DFT results

LDA+U gives a neutral vacant Ni site (site 2 of 2) in NiP$_{2}$O$_{6}$ in C2/c (36-atom simulation cell) a net spin moment of the cell of 6 μB and a largest spin moment on one atom of 1.873 μB.

SCAN predicts that Al$_{6}$Y$_{3}$InSc$_{2}$N$_{12}$ in P31m has a mean electron mass of 0.29 m_e.

DFT-PBE gives Li$_{4}$SO$_{3}$ in P3m1 a volume of 10.3 Å³/atom.

PBE+D4 gives the (11$\bar{2}$0) CdMgSSe surface in R3m (film 6.2 angstroms in thickness) an ionization energy of 5.95 eV.

PBE+D3(BJ) gives the (001) CrB-type CaSi surface (film 3.9 angstroms in thickness) a work function of 2.63 eV.

DFT (LDA) predicts that the (11$\bar{2}$0) AlInN$_{2}$ surface in P3m1 (film 8.3 angstroms in thickness) has an electron affinity of 4.50 eV.

DFT (LDA) gives NiCuAl2 in Imm2 (remark: doubtful: it includes the strain energy of another functional's geometry) an energy of formation of -0.32 eV/atom.

DFT-PBE gives the (001) TiMgN$_{2}$ surface in Pnma (film 3.6 angstroms in thickness) an ionization energy of 4.66 eV.